Simulation summary

formula & symmetry & functional & remark & net spin moment [μ_B/atom] \\
\hline
BaSn$_2$Cl$_6$ & C2/m & optB86b-vdW & - & 0.00 \\
TlCrOF$_2$ & P4/mmm & r2SCAN & - & 0.00 \\
CaBe2N2 & P-3m1 & HSE06 & - & 0.00 \\
AgBiW$_2$O$_8$ (silver bismuth tungstate) & I$\bar{4}$ & r2SCAN & - & 0.00 \\
BaI2 & P42/mnm & PBE & - & 0.00 \\
Er2CuCl7 & C2 & vdW-DF3-opt2 & 4f moments left out & 0.00 \\
NaZnAlN2 & P42/m & r2SCANh & - & 0.00 \\
Na$_2$AgFeF$_6$ & Fm$\bar{3}$m & r2SCAN+U & - & 0.00 \\
Os$_2$SbS$_3$ & C2/m & r2SCAN & - & 0.00 \\
Ca$_2$NI & R$\bar{3}$m & r2SCAN+rVV10 & - & 0.00 \\
Y$_3$Cu$_3$Sb$_4$ & I$\bar{4}$3d & PBE & - & 0.00 \\
Mg$_4$CoNi$_3$Si$_4$ & P$\bar{4}$2m & r2SCAN & - & 0.00 \\